Compound, Space group, System, Method, Remark, Result, measured
cubic TaFeIrAl, F-43m, -, HSE06, -, DOS near EF (about ±0.2 eV) 0.223 states/eV per atom; near-EF spin polarization 91.26 %; highest spin moment of any atom 1.651 Bohr magnetons, -
MgCdZn2S4, P-42m, -2% biaxial strain in the (001) plane, PBEsol+D3(BJ), -, calculated smallest direct gap 2.060 eV, -
trigonal Sn3Se4Te2, P-3m1, -1.6% uniaxial strain along [11-20], rVV10, -, DOS near EF (about ±0.2 eV) 0.387 states/eV per atom; E_strained − E_unstrained 1.068 meV/atom; tension-positive uniaxial stress -0.675 GPa, -
orthorhombic Sc4CSe3, Cmmm, -, MACE-MPA-0 (machine-learned potential), -, bulk modulus B 96 GPa, -
Zr4Ti2AgIn, Pm, -, PBEsol, -, bulk modulus B 113 GPa, -
trigonal ZrPt3S8, P-3m1, -, rVV10, without LO-TO splitting, highest phonon wavenumber at q = 0 (without LO–TO splitting) 328 cm-1, -
orthorhombic LiInSi2O6, C222, -, r²SCAN, doubtful, hole effective mass (harmonic mean over directions) 2.411 m_e, -
PdSn2, Fm-3m, -1.5% uniaxial strain along [001], r²SCAN, -, lowest ω_opt(Γ) (< 0 if imaginary) 124.4 cm-1, -
monoclinic ordered Mg0.6Zn0.4Se, C2/m, -, PBEsol+U, doubtful, hole effective mass (harmonic mean over directions) 0.489 m_e, -
Ba2CaGeTe4, P2/m, -, rSCAN, -, hole effective mass (harmonic mean over directions) 0.491 m_e, -
rhombohedral Pd3Zn, R-3m, -, r2SCAN-L, -, DOS near EF (about ±0.4 eV) 0.885 states/eV per atom, -
cubic InAuSn, F-43m, on the lattice of InNiSn, PBEsol, -, bulk resistivity at room temperature 9 μΩ-cm, -
Sr2ThAg2S5, C2/m, -, SG4, -, formation energy -1.4 eV/atom, -
hexagonal Nb3Mo3Ge2Si, P-62m, -, SevenNet-0 (machine-learned potential), -, formation energy -0.5 eV/atom, -
tetragonal Ca2La4Sn2CN, I4/mmm, -, HSE12s, -, bulk modulus B 68 GPa, -
Heusler Co2MnGa, -, +1% biaxial strain in the (111) plane, r²SCAN, -, DOS near EF (about ±0.2 eV) 0.729 states/eV per atom; Fermi velocity averaged over the Fermi surface 2.262 10⁵ m/s; near-EF spin polarization 6.44 %; highest spin moment of any atom 3.045 Bohr magnetons; E_strained − E_unstrained 3.339 meV/atom; mean in-plane stress σ∥ (positive = tensile) 4.219 GPa, "unstrained Co2MnGa (L21, Fm-3m): ordered moment 3 μB (for Mn)"
PdIn, P63/mmc, on the lattice of AuIn, r²SCAN, without LO-TO splitting, highest phonon wavenumber at q = 0 (without LO–TO splitting) 164 cm-1, -
orthorhombic CaPtGe, Imm2, -, HSE06, -, lowest ω_opt(Γ) (< 0 if imaginary) 74.30 cm-1, -
tetragonal Ga4AsPSb2, I-4, -, HSE06, -, lowest ω_opt(Γ) (< 0 if imaginary) 71.89 cm-1, -
tetragonal MgCu2GeSe4, I-42m, -3% uniaxial strain along [001], PBEsol, -, E_strained − E_unstrained 2.367 meV/atom; tension-positive uniaxial stress -1.101 GPa, -
tetragonal Ba2HfSe4, I4/mmm, -, GLLB-SC, -, electron band mass 0.26 m_e, -
orthorhombic KAlS2, Ama2, -, SG4, -, formation energy -1.2 eV/atom, -
tetragonal HfTiN2S, I4mm, +1% biaxial strain in the (001) plane, LC-ωPBE+SOC, -, mean atomic volume 18 Å³/atom, -
CoNi5, P4/mmm, "+1.6% uniaxial strain along [110], other dimensions held", r²SCAN, -, DOS near EF (about ±0.2 eV) 1.082 states/eV per atom; near-EF spin polarization -75.57 %; highest spin moment of any atom 1.994 Bohr magnetons; E_strained − E_unstrained 2.507 meV/atom; tension-positive uniaxial stress 4.674 GPa, -